With PBE0-D3(BJ), we obtain for gaseous La(dmamp)3 (dmamp: 1-dimethylamino-2-methyl-2-propoxo) a shortest center-to-ligand La-O distance of 2.240 Å, a maximum centre–ligand La–O bond distance of 2.255 Å, a shortest center-to-ligand La-N distance of 2.715 Å, a maximum centre–ligand La–N bond distance of 2.843 Å, a q_IAO of the central La of 1.18 e and a QTAIM charge on the central La of 2.17 e.